Simulation summary

Task: estimate the DFT-PBEsol result for Ca₃In₃Pt₂ (P6̄2m).
Answer: bulk modulus B_0 54 GPa